Crystal, Case, Theory, Remark, Ligand uptake energy (negative = exothermic) [eV]
surface-fluorinated monoclinic ZrO₂(1̄11) (F coverage: 18.0 atoms/nm²), "reaction Zr(CH3)* + F* + CH4(g) → Zr(CH3)2* + HF(g) at a top Zr atom (originally bonded to 6 F; already out on the surface, 6.4 Å from its lattice site), 1.33 nm² supercell with the surface rebuilt", ωB97M-V//r2SCAN+rVV10, "not checked against measurements; includes a rearrangement of the surface; the surface has many rebuilt forms, and lower ones may exist; the surface is metastable, as it has a lower form", 2.70
CoCl₂ (101̄4) with one CoCl₂ unit added, "reaction CoH* + Cl* + H2(g) → CoH2* + HCl(g) at the added Co atom (originally bonded to 4 Cl), in-plane supercell area: 1.49 nm2", r2SCAN+rVV10, not checked against measurements; a state may be metastable; another spin state is close in energy, 1.44
bixbyite-structure In₂O₃(111) fluorinated to 3.4 F per nm², "reaction In(dmae)* + F* + Hdmae(g) → In(dmae)2* + HF(g) (dmae = 2-dimethylaminoethoxide) at a top In atom (originally bonded to 3 O and 3 F), in-plane supercell area: 1.78 nm2", RPBE//r2SCAN+rVV10, not checked against measurements; a state may be metastable; crowded by its periodic images, 1.27
fluorine-terminated rutile SnO₂(110) at 9.3 F nm⁻², "reaction Sn(acnac)2* + F* + Hacnac(g) → Sn(acnac)3* + HF(g) (acnac = 4-iminopent-2-en-2-olate) at a top Sn atom (originally bonded to 5 O and 1 F), in-plane supercell area: 1.29 nm2", r2SCAN+rVV10, not checked against measurements; a state may be metastable; crowded by its periodic images; sensitive to the slab's thickness, 0.78
HfF₄(100) slab, "reaction Hf(SCH3)3* + F* + CH3SH(g) → Hf(SCH3)4* + HF(g) at a top Hf atom (originally bonded to 6 F), in-plane supercell area: 1.52 nm2", r2SCAN+rVV10, not checked against measurements; a state may be metastable, 1.14
six-coordinated surface site of GaF₃(011̄2), "reaction Ga* + F* + Ga(NMe2)3(g) → Ga(NMe2)* + GaF(NMe2)2(g) at a top Ga atom (originally bonded to 6 F), in-plane supercell area: 2.01 nm2", HSE06-D3(BJ)//r2SCAN+rVV10, not checked against measurements; a state may be metastable, -0.44
six-coordinated surface site of ScF₃(100), "reaction Sc(HCOO)2* + F* + HCOOH(g) → Sc(HCOO)3* + HF(g) at a top Sc atom (originally bonded to 6 F), in-plane supercell area: 1.62 nm2", HSE06-D3(BJ)//r2SCAN+rVV10, not checked against measurements; a state may be metastable, 0.12
β-ZrF₄(100) plus one ZrF₄ formula unit, "reaction Zr(NH2)2* + F* + NH3(g) → Zr(NH2)3* + HF(g) at the added Zr atom (originally bonded to 6 F), in-plane supercell area: 1.54 nm2", RPBE//r2SCAN+rVV10, not checked against measurements; a state may be metastable, 0.95
pristine Cu₂O(111) surface, "reaction CuCl(CO)* + CO(g) → CuCl(CO)2* at a top Cu atom (originally bonded to 1 O), in-plane supercell area: 1.24 nm2", RPBE//r2SCAN+rVV10, not checked against measurements; a state may be metastable; its electronic state is in doubt, -0.30
LaCl₃(101̄0) slab, "reaction La* + Cl* + CH3SH(g) → La(SCH3)* + HCl(g) at a top La atom (originally bonded to 8 Cl), in-plane supercell area: 1.96 nm2", r2SCAN+rVV10, not checked against measurements, 0.43
CuCl(110) slab, "reaction Cu* + Cl* + C2H6(g) → Cu(C2H5)* + HCl(g) at a top Cu atom (originally bonded to 3 Cl), in-plane supercell area: 1.60 nm2", ωB97M-V//r2SCAN+rVV10, "not checked against measurements; the whole slab distorted, so it may not be the real surface", 2.07
α-AlF3(11-20), "reaction AlI2* + F* + HI(g) → AlI3* + HF(g) at a top Al atom (originally bonded to 5 F), 1.39 nm² cell", rev-vdW-DF2//r2SCAN+rVV10, not checked against measurements; a state may be metastable, 1.25